Calculated properties

Task: estimate the G₀W₀@HSE06 result for double perovskite barium manganese tungstate [Fm-3m] (start: HSE06).
Answer: QP energy gap E_g from HSE06-based G0W0 3.96 eV, smallest same-spin direct gap from G0W0 on top of HSE06 3.96 eV, energy separation between spin-up and spin-down conduction band minima from one-shot GW on HSE06 0.00 eV and energy separation between spin-up and spin-down valence band maxima from one-shot GW on HSE06 0.00 eV